Calculated properties

monoclinic HfO2, S_O-W_Hf, charge 0, spin 1, on the O site with 3 Hf at a mean 2.08 Å, about C1 symmetry, nucleus: W with 6 O at 2.07 to 2.18 Å and 1 S at 2.28 Å, part of the defect and with the most spin by PBEsol on HSE06 geometries (remark: transition-metal guests' couplings missed their lab check; much of the isotropic part may be the PAW potential's error; the PAW potential made test molecules' isotropic parts too large; the orbital term is left out, and may be large; the isotropic part lacks core polarization) => ¹⁸³W isotropic hyperfine coupling constant -101 MHz